AcZrO2N (Pnma) / r2SCAN, of the electrons alone, at long wavelengths / refractive index n 2.479 / Δn 0.284
lanthanum lutetium chromium oxide (LaLu3Cr6O24) (C2) / r2SCAN, of the electrons alone, at long wavelengths / refractive index n 1.960 / Δn 0.109